PbSe [Cmcm], two-dimensional (2D) nanosheet, 3 monolayers by rev-vdW-DF2 => electron affinity 3.7 eV; vs measured: PbSe (Fm-3m): electron affinity = 4.2 eV
beta-Ge3N4(0001) surface, film 4.6 angstroms in thickness by r²SCAN => electron affinity 5.6 eV
YN, (001) slab, ~15 Å thick, outermost Y replaced by La by PBE0@PBE (remark: doubtful) => electron affinity 1.2 eV
LiC [Immm], (100) surface, 7.3 Å film by r²SCAN => electron affinity 2.4 eV
SiO2, (0001) slab, thickness t ≈ 7 Å by LDA => electron affinity 5.3 eV
ordered Sn0.5Ge0.5Se2, two-dimensional (2D) nanosheet by LDA => electron affinity 5.8 eV
ordered Sb2S1.5Se0.5Te [Pm], two-dimensional (2D) nanosheet, 2 monolayers by r2SCAN+D4 (remark: doubtful) => electron affinity 4.4 eV
BiSbSeTe2, two-dimensional (2D) nanosheet by GGA-PBE (remark: doubtful) => electron affinity 4.8 eV
Ge2SiC(11-20) surface [P3m1], film 7.0 angstroms in thickness by r²SCAN => electron affinity 4.3 eV
1T-SnSe2, two-dimensional (2D) nanosheet, 1L by LDA => electron affinity 5.5 eV; vs measured: SnSe2 (P-3m1): electron affinity = 5.18 eV (n-type)
CaAgAs(11-20) surface [P63/mmc], film 11.1 angstroms in thickness by PBE+D3(BJ) => electron affinity 3.8 eV
AsP, neutral As-on-P antisite (site 3 of 3) in a sheet, 36-atom cell by LDA => electron affinity 4.1 eV
Ca2NCl(11-20) surface [R-3m], film 10.9 angstroms in thickness by r2SCAN+D3(BJ)-ATM => electron affinity 1.4 eV
HAlS2, two-dimensional (2D) nanosheet by GGA-PBEsol => electron affinity 3.5 eV
ordered GeS0.25Se0.25Te0.5 [P21/m], two-dimensional (2D) nanosheet, 2 monolayers by HSE => electron affinity 3.6 eV
cinnabar-type CdTe(10-10) surface, film 5.2 angstroms in thickness by r²SCAN => electron affinity 3.9 eV; vs measured: CdTe (F-43m): electron affinity = 4.28 eV (p-type)